formula	symmetry	theory	bulk modulus B [GPa]
Mg5NdNi	Cmcm, No. 63	r2SCAN	49